adsorbate-free Ir(111), surface Ir atom (bonded to 9 Ir, and to C and Si of the adsorbate; 0.4 Å above the adsorbate-free surface's top heavy atom; one of 2 alike) beside reacted SiMe3(NHSiMe3) (split into C4H13NSi2 (on Ir) and 2 × CH3 (on Ir)), coverage 0.98 × 10¹⁴ cm⁻² | RPBE ΔSCF on r2SCAN+rVV10 geometries (remark: its lab check passed, but had no case like this; other products may be lower) | core-level Ir 4f7/2 binding energy (from the Fermi level, calibrated to one measured line): 60.66 eV | core-level Ir 4f7/2 binding-energy shift (relative to the substrate's own line): -0.14 eV